Simulation summary

crystal  space group  system  experimental value  functional  result
NbTa$_{3}$HfC$_{5}$  Imm2  +1.5% biaxial strain in the (001) plane  -  DFT (PBE)  unit cell dimension a 3.235 angstrom; unit cell dimension b 4.578 angstrom; c 15.81 angstrom; mass per unit volume 12.40 g cm⁻³; nearest-neighbor distance averaged over all atoms 2.252 angstrom; minimum first-shell distance around Nb 2.257 angstrom
NaVPO5  C2/c  no spin  -  DFT (r2SCAN)  unit cell dimension a 6.523 angstrom; unit cell dimension b 8.446 angstrom; c 6.891 angstrom; mass per unit volume 3.560 g cm⁻³; nearest-neighbor distance averaged over all atoms 1.693 angstrom
Sm2NiSi4  Cmcm  -  -  DFT (PBE)  unit cell dimension a 3.848 angstrom; unit cell dimension b 37.49 angstrom; c 3.820 angstrom
ordered Ge$_{0.7}$Si$_{0.3}$  R3m  -  -  DFT (PBE)  unit cell dimension a 4.004 angstrom; c 48.98 angstrom; mass per unit volume 4.341 g cm⁻³; nearest-neighbor distance averaged over all atoms 2.431 angstrom; minimum first-shell distance around Ge 2.427 angstrom; longest center-to-vertex distance in the Ge coordination polyhedron 2.493 angstrom
Zn$_{6}$S$_{5}$Se  P$\bar{4}$m2  +3% uniaxial strain along [110]  -  DFT (PBEsol)  unit cell dimension a 3.859 angstrom; c 16.01 angstrom; mass per unit volume 4.401 g cm⁻³; nearest-neighbor distance averaged over all atoms 2.339 angstrom; minimum first-shell distance around S 2.332 angstrom; longest center-to-vertex distance in the S coordination polyhedron 2.333 angstrom
Si$_{4}$Ge$_{3}$C  P$\bar{4}$3m  +1% biaxial strain in the (111) plane  -  DFT (PBEsol)  unit cell dimension a 5.262 angstrom; mass per unit volume 3.902 g cm⁻³; nearest-neighbor distance averaged over all atoms 2.149 angstrom; minimum first-shell distance around Ge 2.366 angstrom; longest center-to-vertex distance in the Ge coordination polyhedron 2.382 angstrom; lattice strain perpendicular to the (111) planes -0.441 %
Al$_{4}$In$_{4}$Mn$_{4}$Gd  I4/mmm  -  -  PBE+U  unit cell dimension a 9.237 angstrom; c 5.409 angstrom
Y2AuAlTe5  P3m1  -  -  rev-vdW-DF2  unit cell dimension a 4.248 angstrom; c 17.10 angstrom; mass per unit volume 6.462 g cm⁻³; nearest-neighbor distance averaged over all atoms 2.930 angstrom; minimum first-shell distance around Y 2.953 angstrom; longest center-to-vertex distance in the Y coordination polyhedron 3.225 angstrom
ordered KIn$_{1.5}$Ga$_{1.5}$  R3m  -  -  DFT (PBEsol)  unit cell dimension a 5.272 angstrom; c 24.73 angstrom; mass per unit volume 5.286 g cm⁻³
trigonal Se  -  -1.5% uniaxial strain along [11-20]  unstrained Se (gray (hexagonal), P3121): a = 4.36, c = 4.95 Å; unstrained Se (hexagonal, P3121): density 4.8 g/cm³ (300 K)  PBE+D3(BJ)  unit cell dimension a 4.057 angstrom; c 5.151 angstrom; mass per unit volume 5.411 g cm⁻³; nearest-neighbor distance averaged over all atoms 2.446 angstrom; minimum first-shell distance around Se 2.445 angstrom; longest center-to-vertex distance in the Se coordination polyhedron 2.449 angstrom
Ge$_{3}$SO$_{6}$  Cmcm  at 2 GPa  -  DFT (LDA)  unit cell dimension a 9.652 angstrom; unit cell dimension b 10.27 angstrom; c 5.379 angstrom; mass per unit volume 4.308 g cm⁻³; nearest-neighbor distance averaged over all atoms 1.738 angstrom
ReMo$_{3}$S$_{8}$  Pmm2  -0.5% uniaxial strain along [001]  -  PBE+D3(BJ)  unit cell dimension a 3.138 angstrom; unit cell dimension b 12.05 angstrom; c 5.425 angstrom; mass per unit volume 5.913 g cm⁻³; nearest-neighbor distance averaged over all atoms 2.391 angstrom; minimum first-shell distance around Mo 2.396 angstrom